Calculated properties

Formula; Space group; System; Functional; Remark; Isotropic ²⁷Al hyperfine coupling a [MHz]; Axial ²⁷Al hyperfine coupling b (A∥ = a + 2b) [MHz]
wurtzite AlN; P63mc, hexagonal; N_{i} defect, charge +1, spin 1, about Cs symmetry, nucleus: Al with 4 N at 1.90 to 1.91 Å, 2.77 Å from the atom with the most spin; r²SCAN on HSE06 geometries; the isotropic part lacks core polarization; -1.99; 0.52
theta-Al2O3; -; V_{Al} defect, charge 0, spin 3/2, on the Al site with 4 O at a mean 1.77 Å, about C2 symmetry, nucleus: Al with 6 O at 1.85 to 2.02 Å, 1.9 Å from the atom with the most spin, mean of 4 alike; PBEsol on HSE06 geometries; "the ground state is unsure; the isotropic part lacks core polarization"; -7.80; 0.34